SnSi2Ge3 (No. 6)
functional: rSCAN
remark: doubtful: it includes the strain energy of another functional's geometry
E_f: 0.06 eV per atom

Zr4NbC5 (No. 139)
functional: PET-OMat-S (machine-learned potential)
E_f: -0.84 eV per atom

Y2Pt6Si (No. 12)
functional: PBEsol
E_f: -1.07 eV per atom

VMoCu10 (No. 12)
functional: r2SCAN
remark: doubtful
E_f: 0.20 eV per atom

Mo10B4AsP (No. 97)
functional: WC
remark: doubtful: it includes the strain energy of another functional's geometry
E_f: -0.40 eV per atom

ScHfZnIn (No. 99)
functional: PBEsol
E_f: -0.31 eV per atom

Rh2PdAl3 (No. 123)
functional: MS-PBEl
E_f: -1.10 eV per atom

TaVGe (No. 189)
functional: MS2
remark: doubtful: it includes the strain energy of another functional's geometry
E_f: -0.43 eV per atom

SrCaPdNiAs4 (No. 1)
functional: LAK
remark: doubtful: it includes the strain energy of another functional's geometry
E_f: -0.65 eV per atom

Sc3InGaN5 (Imm2)
functional: PET-MAD-S 1.6 (machine-learned potential)
E_f: -1.32 eV per atom

Fe3Pt4Ni2 (No. 12)
functional: r2SCAN+rVV10
remark: doubtful: it includes the strain energy of another functional's geometry
E_f: -0.26 eV per atom

Ga4TeSe3 (No. 186)
functional: LDA
remark: doubtful: it includes the strain energy of another functional's geometry
E_f: -0.47 eV per atom